According to PBEsol on HSE06 geometries, iron at an interstitial site (Feᵢ) in alpha-Al₂O₃ (space group R3̄c) (charge +1, spin 3/2, about Ci symmetry, nucleus: Al with 6 O at 1.84 to 1.98 Å, 3.69 Å from the atom with the most spin, mean of 2 alike) (remark: the isotropic part lacks core polarization) has a ²⁷Al isotropic hyperfine coupling constant of 1.78 MHz and a ²⁷Al anisotropic hyperfine constant b (A∥ = a + 2b) of 0.45 MHz.
According to HSE06, As on N's site in wurtzite AlN (space group P63mc) (charge +1, spin 1/2, about C3v symmetry, nucleus: Al with 3 N at 1.85 to 1.88 Å and 1 As at 2.27 Å, 2.27 Å from the atom with the most spin, mean of 3 alike) (remark: the isotropic part lacks core polarization) has a ²⁷Al isotropic hyperfine coupling constant of -11.0 MHz and a ²⁷Al anisotropic hyperfine constant b (A∥ = a + 2b) of 1.78 MHz.